Zn3InN3 (P63/mmc) by r2SCAN meta-GGA -> ΔEf 0.01 eV atom⁻¹
Er2Mn3Co4B6 (R-3m) by r2SCAN meta-GGA (remark: 4f moments left out; the magnetic order is undecided) -> max. atomic moment 3.67 μB, magnetization 1.11 T, abs((N_↑ − N_↓)/(N_↑ + N_↓)) at EF 24 %, energy of the lowest non-ferromagnetic order relative to the ferromagnetic state 0.0 meV per magnetic atom
HgZnSeI2 (Cm) by HSE06 hybrid DFT -> calculated min. direct gap 2.25 eV, calculated SOC-corrected band gap 2.02 eV
GeTaWS7 (P2/m) by r2SCAN+rVV10 -> volume 20.7 Å^3/atom
Sb2N2S3F12 (C2) by r2SCAN+rVV10 -> volume 14.9 Å^3/atom
IrMnLa2N4 (I4/mmm) by r2SCAN meta-GGA -> ΔEf -0.95 eV atom⁻¹
K2AgMg4Ga4NOF24 (Pm) by r2SCAN meta-GGA -> volume 14.4 Å^3/atom
Al3CrC3 (R3m) by DFT (PBEsol) (remark: the magnetic order is undecided) -> net magnetic moment μ 0.00 μB per atom